Calculated properties

crystal	symmetry	case	functional	remark	result
monoclinic H4CdZnO4	P2/m	freestanding sheet, 1 layer	r2SCAN+D3(BJ)	-	valence band maximum below the vacuum level 4.31 eV
cubic Na (sodium)	Pm-3n	(0 0 1)-oriented surface, 7.5 Å film	DFT (PBE)	-	average distance from each atom to its closest neighbor 3.396 Å; slab thickness d between the centres of the outermost atoms 6.624 Å
cubic SiGeC4N8	P-43m	-	DFT (LDA)	-	average electron effective mass 1.07 m0
YNbO4	P2/c	Mo substituting for Nb, 1 in 4	DFT (PBEsol)	-	substitution energy 3.30 eV
hexagonal SnMn3	P6_3/mmc	(0001)-oriented surface, 4.3 Å film	DFT (PBE)	-	work function 4.25 eV
Mo3CrN4	P-6m2	(11-20) surface, 4.2 Å film	PET-OMat-S (machine-learned potential)	-	surface energy γ 2.13 J m-2
rock-salt rubidium chloride	-	(0 0 1)-oriented surface, 10.0 Å film	MS2	-	valence band maximum below the vacuum level 6.20 eV
triclinic Zr3HfSr2Ba2O12	P-1	-	MACE-MPA-0+D3(BJ) (machine-learned potential)	-	formation energy from the elements -3.51 eV per atom
C15 Co2Ti	-	-	DFT (LDA)	-	density of states within about 0.4 eV of the Fermi energy 1.339 states/eV per atom
tetragonal FeMnBa2O6	P4/mmm	-	hybrid DFT (HSE06)	-	maximum site-projected spin moment 3.501 μ_B
AlB2P2As	Imm2	Si substituting for Al, 1 in 5	DFT (PBEsol)	-	unit-cell edge length a 3.408 Å; lattice parameter b 3.436 Å; lattice parameter c 15.13 Å; ⟨dNN⟩ (dopant site, 4-fold coordination) 2.296 Å; atomic volume change ΔΩ/Ω0 -0.961 %
tetragonal ZrHfSi2O8	I-4m2	neutral oxygen interstitial, 36-atom cell, from the pure elements	MACE-MPA-0 (machine-learned potential)	-	defect formation energy 2.51 eV
tetragonal LiInTe2 (lithium indium telluride)	P4/mmm	neutral tellurium monovacancy (next to 4 In and 2 Li), 32-atom cell, from the pure elements	r2SCAN+D3(BJ)+SOC	doubtful: it includes the strain energy of another functional's geometry	defect formation energy 1.12 eV
trigonal Al2GaIn3N6	P3m1	neutral aluminum on the indium site (site 3 of 3), 36-atom cell, from the pure elements	PBE+D3	doubtful: it includes the strain energy of another functional's geometry	defect formation energy -3.71 eV
rhombohedral Bi2S3 (bismuth trisulfide)	R-3m	freestanding sheet, 1 layer	PBE+D3(BJ)	-	cleavage energy Ecl 0.35 J m-2
InGa3As4	Cm	-	DFT (PBEsol)	-	minimum interatomic distance 2.445 Å